First-principles data

Σ3(112) grain boundary in Cu with O in hole 1 and O in hole 2 and O for its tight atom
functional: r²SCAN
ΔE_seg per defect: -1.11 eV
excess volume Vex: 1.81 Å

a Σ5(210) grain boundary in Ir with Si in hole 1
functional: PET-MAD (a learned potential)
ΔE_seg per defect: -1.10 eV
grain boundary energy: 0.33 J/m2
excess volume Vex: 0.873 Å

S-doped Mo Σ3(111) grain boundary (interstitial sites 1 and 3 both occupied)
functional: PET-MAD (a learned potential)
ΔE_seg per defect: -1.94 eV
excess volume Vex: 1.78 Å

4-fold supercell of the cobalt Σ3(111) grain boundary containing interstitial carbon at position 1
functional: r2SCAN (mesh ang: 32)
ΔE_seg per defect: -0.29 eV
grain boundary energy: -0.0600 J/m2

S-doped Cu Σ27(115) grain boundary (interstitial site 1)
functional: r²SCAN
ΔE_seg per defect: -0.47 eV
excess volume Vex: 1.15 Å
grain boundary specific resistivity: 0.658 fΩ m²

Σ7(123) grain boundary in Mo with a vacancy at the compressed site (2× supercell)
functional: r2SCAN (on a learned potential's structure, grain ang: 14, mesh ang: 32, relaxed ang: 10)
ΔE_seg per defect: -1.69 eV
grain boundary energy: 2.672 J/m2

Σ7 (123) boundary in copper with carbon occupying interstitial position 2
functional: PET-MAD (a learned potential)
ΔE_seg per defect: -0.65 eV
grain boundary energy: 0.49 J/m2
excess volume Vex: 0.367 Å

S-doped Ir Σ13(320) boundary (dopant on the loose substitutional site)
functional: r²SCAN
ΔE_seg per defect: -2.56 eV
excess volume Vex: 1.10 Å